First-principles data

C14H8O2 (space group P21/c), at 0.5 GPa
functional: r2SCAN meta-GGA
effective mass of electrons: 2.94 m_e

YNi2B2 (space group Fddd), -2% uniaxial strain along [001]
functional: DFT (PBEsol)
D(E) averaged from about 0.2 eV below to about 0.2 eV above EF: 0.495 states/eV per atom
strain energy: 1.601 meV/atom
uniaxial stress (tension positive): -2.378 GPa

Ca3HfTiMnO9 (space group P3m1)
functional: mBJ
total magnetic moment per atom: 0.20 μB per atom

Y3TiO6 (space group R3)
functional: HSE06 hybrid DFT
calculated bandgap: 2.51 eV